Compound & Space group & Theory & Calculated bandgap energy [eV] \\
\hline
Cs3Ag3As2 & R-3m & DD-RSH-CAM & 2.34 \\